Simulation summary

HSE06 run on CuTiTaO5 [C2/m] finished: calculated least direct gap = 2.60 eV, calculated band gap with spin-orbit coupling = 2.20 eV
HSE06 run on GaMnO3 [P-1] finished: calculated least direct gap = 3.68 eV, density = 5.23 g/cm³
HSE06 run on InScS2 [R-3m] finished: calculated least direct gap = 2.18 eV, calculated band gap with spin-orbit coupling = 0.82 eV
HSEsol run on Ba2CaO2I2 [I4/mmm] finished: calculated least direct gap = 4.49 eV, density = 5.38 g/cm³, energy above competing phases = 83 meV/atom
HSE06 run on WMg3O6 [P2_1/c] finished: calculated least direct gap = 4.78 eV, density = 5.75 g/cm³, energy above competing phases = 64 meV/atom
HSE06+D3 run on N2H8ThW6S20Br8Cl6 [P-1] finished: calculated least direct gap = 3.08 eV, calculated band gap with spin-orbit coupling = 2.96 eV, density = 4.43 g/cm³, energy above competing phases = 94 meV/atom
HSE06 run on V8Sn2PaGdO28 [P-1] finished: calculated least direct gap = 4.20 eV
HSE06 run on Tl2Si2O7 [C2/m] finished: calculated least direct gap = 3.29 eV, calculated band gap with spin-orbit coupling = 2.67 eV, density = 6.84 g/cm³, energy above competing phases = 17 meV/atom